First-principles data

SnNi4Ag (space group F-43m, #216) was studied in PBEsol, where its density of states within about 0.2 eV of the Fermi level equals 1.092 states/eV per atom, its shear modulus (Hill average) equals 44.40 GPa, its Young's modulus (Hill average) equals 122.5 GPa, its elastic constant C11 equals 217.6 GPa, its elastic constant C12 equals 144.3 GPa and its elastic constant C44 equals 50.46 GPa. AgLaMgNa (space group F-43m, #216) was studied in WC, where its density of states within about 0.2 eV of the Fermi level equals 0.958 states/eV per atom and its mean Fermi velocity equals 3.171 10⁵ m/s. Rh4Pt3Ir (space group R-3m, #166) was studied in LDA, where its density of states within about 0.2 eV of the Fermi level equals 1.462 states/eV per atom. AlTiRu (space group I4mm, #107) was studied in PBEsol+SOC, where its density of states within about 0.2 eV of the Fermi level equals 0.928 states/eV per atom, its largest spin moment on one atom equals 0.447 μB and its largest orbital moment on one atom, in size equals 0.004 μB. Within r²SCAN, HfZr2C3 (space group Immm, #71) is found to have a density of states within about 0.2 eV of the Fermi level of 0.128 states/eV per atom, a Drude plasma energy (mean over directions) of 3.335 eV and a resistivity times mean free path, ρλ (mean over directions) of 30.87 10⁻¹⁶ Ω m². Cd2Co2Ge (space group P-3m1, #164) was studied in rMS-RPBEl, where its density of states within about 0.2 eV of the Fermi level equals 0.744 states/eV per atom. Within r²SCAN+rVV10, Nb3Ru (space group Fm-3m) is found to have a density of states within about 0.2 eV of the Fermi level of 0.552 states/eV per atom and a mean Fermi velocity of 5.529 10⁵ m/s. Within LAK, BaFe2C2 (space group I4/mmm) is found to have a density of states within about 0.2 eV of the Fermi level of 0.625 states/eV per atom. VHfN2 (space group Pmmn, #59) (in the unit cell of HfTiN2) was studied in r²SCAN, where its density of states within about 0.2 eV of the Fermi level equals 0.553 states/eV per atom. Within v2-sregTM, ReSeTe (space group P3m1) (on the lattice of CrSeTe) is found to have a density of states within about 0.2 eV of the Fermi level of 0.778 states/eV per atom, a mean Fermi velocity of 2.901 10⁵ m/s, a spin polarisation near the Fermi level of 50.93 % and a largest spin moment on one atom of 1.161 μB. YMgSiGe2 (space group P3m1, #156) (in the unit cell of MgYGaGe2) was studied in r²SCAN, where its density of states within about 0.2 eV of the Fermi level equals 0.438 states/eV per atom, its Drude plasma energy (mean over directions) equals 4.526 eV, its Drude plasma energy (in the basal plane) equals 5.153 eV, its Drude plasma energy (along c) equals 2.888 eV, its resistivity times mean free path, ρλ (mean over directions) equals 16.07 10⁻¹⁶ Ω m² and its resistivity times mean free path, ρλ (in the basal plane) equals 12.97 10⁻¹⁶ Ω m². Within PBEsol, cubic titanium trialuminide (-0.5% strain applied along the [110] axis) is found to have a density of states within about 0.2 eV of the Fermi level of 0.591 states/eV per atom, a mean Fermi velocity of 5.202 10⁵ m/s, an energy relative to the unstrained cell of 0.288 meV/atom and a uniaxial stress, positive in tension of -0.994 GPa. In2Zr3Lu (space group P-3m1, #164) was studied in HSEsol, where its density of states within about 0.2 eV of the Fermi level equals 0.666 states/eV per atom, its shear modulus (Hill average) equals 52.47 GPa, its Young's modulus (Hill average) equals 133.2 GPa, its elastic constant C11 equals 179.8 GPa, its elastic constant C12 equals 91.90 GPa and its elastic constant C13 equals 39.92 GPa. Within LDA (VWN), InTi3 (space group I4/mmm, #139) is found to have a density of states within about 0.2 eV of the Fermi level of 1.013 states/eV per atom and a mean Fermi velocity of 2.320 10⁵ m/s. Within LDA, hcp Ag (space group P63/mmc) is found to have a density of states within about 0.2 eV of the Fermi level of 0.270 states/eV per atom and a mean Fermi velocity of 13.74 10⁵ m/s. Sc3GaAl3Ge2 (space group P-62m) was studied in LAK, where its density of states within about 0.2 eV of the Fermi level equals 0.380 states/eV per atom.